Cu (space group Fm-3m), cleavage through a sheet of Mn on Cu sites in the (111) plane, 18.09 Mn per nm² or 1 per primitive cell of the plane, neutral cell, cut between atomic planes 2.06 Å apart by DFT (r2SCAN) => rigid decohesion energy at an opening of 0.25 Å 0.286 J m-2, rigid decohesion energy at an opening of 0.45 Å 0.727 J m-2, rigid decohesion energy at an opening of 0.5 Å 0.847 J m-2, rigid decohesion energy at an opening of 0.65 Å 1.200 J m-2, rigid decohesion energy at an opening of 0.9 Å 1.736 J m-2, rigid decohesion energy at an opening of 1.4 Å 2.505 J m-2